Calculated properties

compound & space group & system & functional & remark & result & measured \\
\hline
(101) tetragonal Sr$_{4}$IrAu surface & P4/mmm, No. 123 & t$_{film}$ = 16.9 Å & DFT-LDA & doubtful: it includes the strain energy of another functional's geometry & surface energy γ 0.76 J/m^2 & - \\
(100) orthorhombic HfFeP surface & Pnma, No. 62 & t$_{film}$ = 12.4 Å & MS-PBEl & - & computed VBM–CBM gap 0.00 eV & - \\
(010) orthorhombic AuSb surface & Pnma, No. 62 & t$_{film}$ = 7.6 Å & r2SCAN meta-GGA & - & electronic DOS in a window of about ±0.4 eV centered on the Fermi energy 0.419 states/eV per atom & - \\
orthorhombic Sr$_{4}$RuMnO$_{8}$ & Cmmm, No. 65 & S atom occupying an O lattice site (SO) (next to 1 Mn), substitution level 1/16 & r2SCAN meta-GGA & not the ground state & a-axis length 5.559 Å; length of lattice vector b 12.72 Å; lattice parameter c 5.554 Å; mean nearest-neighbor distance d$_{NN}$ of the dopant site 2.315 Å; relative variation of the volume per atom 4.132 % & - \\
α-magnesium silver antimonide & - & - & HISS & - & electronic DOS in a window of about ±0.4 eV centered on the Fermi energy 0.026 states/eV per atom & - \\
(001) orthorhombic TaRh$_{2}$ surface & Cmcm, No. 63 & t$_{film}$ = 3.9 Å & r2SCAN meta-GGA & - & work function Φ 4.68 eV & - \\
CaZrO$_{3}$ (calcium zirconate) & - & (010) film, ca. 10 Å thick, in the ordered crystal's own setting, outermost Ca sites occupied by Mg & HSE06 hybrid DFT & - & electron affinity χ 1.97 eV & - \\
tetragonal LaHf$_{2}$Pd$_{9}$ & P4/mmm, No. 123 & neutral La antisite on the Pd site (LaPd) (site 3 of 4), 24 atoms per supercell & r2SCAN meta-GGA & - & electronic DOS in a window of about ±0.4 eV centered on the Fermi energy 0.394 states/eV per atom & - \\
tetragonal MgFeRh$_{4}$Al$_{2}$ & P4/mmm, No. 123 & neutral Mg antisite on the Al site (MgAl) (site 2 of 2), 32-atom supercell, referenced to the pure elements & MACE-MPA-0 (machine-learned potential) & - & formation energy 1.18 eV & - \\
SmNi₂Ge₂ & I4/mmm, #139 & Ga at the Ge position, 1 out of 10 & SevenNet-l3i5 (machine-learned potential) & - & substitution energy E$_{sub}$ 0.33 eV & - \\
orthorhombic BaPd$_{2}$Al$_{5}$ & Immm, No. 71 & neutral H at an interstitial site (H$_{i}$), 32-atom supercell, referenced to the pure elements & r2SCAN meta-GGA & - & formation energy -0.37 eV & - \\
Sr2NbN3 & C2/c & Si substituting for N (site 3 of 4), 1 in 12 & rev-vdW-DF2 & - & total magnetization of the cell 1.004 Bohr magnetons; maximum site-projected spin moment 0.189 Bohr magnetons & - \\
Au5Sn & R32 & - & TM & - & electronic DOS in a window of about ±0.4 eV centered on the Fermi energy 0.285 states/eV per atom & - \\
orthorhombic La$_{2}$TiRh$_{4}$Si$_{3}$ & C222, No. 21 & Ge atom occupying a Si lattice site (GeSi) (5-fold site), substitution level 1/9 & r2SCAN meta-GGA & - & electronic DOS in a window of about ±0.4 eV centered on the Fermi energy 0.653 states/eV per atom & - \\
orthorhombic MgZr$_{3}$ & Fmmm, No. 69 & - & DFT (PBEsol) & - & bulk modulus 86 GPa & - \\
PtS & P42/m & - & DSH & - & computed largest energy gap near the Fermi level 1.219 eV; computed HOMO-LUMO energy gap ΔE$_{HL}$ 1.219 eV & PtS (tetragonal, B17, P42/mmc): optical gap 0.8 eV (polycrystal) \\
trigonal Tl$_{2}$TaCl$_{6}$ & P$\bar{3}$m1, No. 164 & - & DFT (PBEsol) & - & E$_{form}$ -1.18 eV/atom & - \\
monoclinic SiTe (silicon monotelluride) & C2, No. 5 & - & HSE06+D3 & - & cell volume per atom 31.1 A^3/atom & - \\
(101) tetragonal TiV$_{3}$ surface & P4/nmm, No. 129 & t$_{film}$ = 8.7 Å & r2SCAN meta-GGA & - & electronic DOS in a window of about ±0.2 eV centered on the Fermi energy 1.266 states/eV per atom & - \\
rhombohedral Ba$_{2}$IrCu & R3m, No. 160 & neutral missing Cu atom (VCu), 28-atom supercell, referenced to the pure elements & optB88-vdW & doubtful: it includes the strain energy of another functional's geometry & formation energy 1.49 eV & - \\
ZrNb2VN4 & Pmm2 & Sb substituting for Nb (site 1 of 2), 25% Sb & r2SCAN meta-GGA & - & electronic DOS in a window of about ±0.4 eV centered on the Fermi energy 0.335 states/eV per atom & - \\
(001) monoclinic Mg$_{2}$La$_{8}$In surface & C2/m, No. 12 & t$_{film}$ = 22.8 Å & HSE06 hybrid DFT & doubtful: it includes the strain energy of another functional's geometry & surface energy γ 0.92 J/m^2 & - \\
Ga₂MnWO₈ (010) surface & Cmmm, #65 & 10.0 Å thick film & r2SCAN meta-GGA & - & surface energy γ 0.37 J/m^2 & - \\
rhombohedral GeBi$_{2}$Te$_{4}$ & R$\bar{3}$m, No. 166 & Cd atom occupying a Bi lattice site (CdBi), substitution level 1/8 & rVV10 & - & substitution energy E$_{sub}$ 0.33 eV & - \\
Ag2In & P-62m & Cd substituting for In (site 1 of 2), 16.7% Cd & OFR2 & doubtful: the k-mesh, or the interpolation on it, may be too coarse & electronic DOS in a window of about ±0.4 eV centered on the Fermi energy 0.235 states/eV per atom & - \\
AmO2 & Fm-3m & P substituting for O, 1 in 16 & DFT (PBEsol) & - & a-axis length 5.397 Å; average nearest-neighbor distance at the 4-coordinate dopant site 2.460 Å; relative variation of the volume per atom 3.984 % & - \\
SiO2 & I-42d & Cd substituting for Si, 1 in 16 & rMS-RPBEl & doubtful: it includes the strain energy of another functional's geometry & substitution energy E$_{sub}$ 10.54 eV & - \\
(001) orthorhombic calcium metaplumbate surface & - & t$_{film}$ = 11.3 Å & PBEsol+D3(BJ) & doubtful: it includes the strain energy of another functional's geometry & surface energy γ 1.41 J/m^2 & - \\
orthorhombic VMnIrNi & Pmmm, No. 47 & Ti atom occupying a vanadium lattice site (Ti$_{V}$), substitution level 1/8 & r2SCAN meta-GGA & doubtful & electronic DOS in a window of about ±0.4 eV centered on the Fermi energy 0.750 states/eV per atom; spin polarization near the Fermi level -35.10 %; total magnetization of the cell 20.75 Bohr magnetons; maximum site-projected spin moment 3.455 Bohr magnetons & - \\
(110) tetragonal NbV$_{4}$Fe$_{5}$ surface & P4/mmm, No. 123 & t$_{film}$ = 4.0 Å & DFT (PBEsol) & doubtful & electronic DOS in a window of about ±0.2 eV centered on the Fermi energy 0.984 states/eV per atom; spin polarization near the Fermi level -15.56 %; maximum site-projected spin moment 1.044 Bohr magnetons & - \\
monoclinic ordered HfSe$_{0.5}$S$_{1.5}$ & Pm, No. 6 & - & HSE06+D3(BJ) & - & cell volume per atom 22.2 A^3/atom & - \\
tetragonal ordered Si$_{0.75}$Ge$_{0.25}$O$_{2}$ & P$\bar{4}$, No. 81 & - & r2SCAN meta-GGA & - & cell volume per atom 15.1 A^3/atom & - \\